Q: What does hybrid DFT (HSE06) give for monoclinic Zn6S2Te3Se [Cm]?
A: The formation energy is -0.72 eV per atom.